Simulation summary

PET-OMat-S (machine-learned potential) predicts that CoPtNi6Si8 (No. 6) (-3% equibiaxial strain in (001), other strain components zero) has an E_strained − E_unstrained of 27.49 meV per atom and an average in-plane normal stress (+ tensile, − compressive) of -12.67 GPa.

PET-OMAD-S+D3(BJ) (machine-learned potential) gives bismuth oxyselenide (No. 139) (+1.5% shear deformation between [001] and [100]) an E_strained − E_unstrained of 0.300 meV per atom and a σ_shear of 0.372 GPa.

SevenNet-l3i5 (machine-learned potential) predicts that Ga2Al5Sb7 (R3m) (+2% biaxial strain in the (0001) plane, other dimensions held) has an E_strained − E_unstrained of 6.657 meV per atom and an average in-plane normal stress (+ tensile, − compressive) of 1.713 GPa.

PET-OMat-S (machine-learned potential) gives MgCdHg4S6 (No. 8) (ε_[100] = +0.8%, uniaxial) an E_strained − E_unstrained of 0.241 meV per atom and a σ (uniaxial, tension positive) of 0.372 GPa.

PBEsol predicts that AgCuAu3Sn3 (No. 156) ((10-10) plane strained biaxially by -1.5%) (remark: doubtful) has an E_strained − E_unstrained of 2.383 meV per atom.

PET-OMat-S+D3(BJ) (machine-learned potential) predicts that PbGe3O8 (C2/m) (+0.8% uniaxial strain along [010]) has an E_strained − E_unstrained of 0.595 meV per atom and a σ (uniaxial, tension positive) of 2.279 GPa.

r²SCAN+D3(BJ) predicts that silicon monotelluride (No. 5) (ε_[100] = -0.5%, uniaxial) has an E_strained − E_unstrained of 0.052 meV per atom and a σ (uniaxial, tension positive) of -0.110 GPa.

PET-OMAD-S (machine-learned potential) gives an isolated sheet of zinc chloride (+0.75% in-plane biaxial strain) an E_strained − E_unstrained of 0.695 meV per atom and an average in-plane stress (tensile positive) of 0.408 N/m.